First-principles data

compound  symmetry  expt.  theory  remark  E_f [eV atom⁻¹]
ordered Sn0.25Ge0.75  Pmn21  -  vdW-DF3-opt2  -  0.1
MoNi2P2  P-3m1  -  MACE-MPA-0 (machine-learned potential)  -  -0.4
RuTi3CN3  Pmm2  -  TM  doubtful: it includes the strain energy of another functional's geometry  -1.1
NaCsSe  P42/mmc  -  GGA-PBEsol  -  -0.9
monocalcium silicate (CaSiO3)  P212121  CaSiO3 (phase not stated): formation enthalpy = -1630 kJ/mol (298 K)  r²SCAN  -  -3.2
W3V  P4/mmm  -  HSE  -  -0.1
GaZnRh4Sc2  P4/mmm  -  r²SCAN  -  -0.9
Mg4Mn4Si3Ge  I4mm  -  GGA-PBEsol  not the ground state  -0.3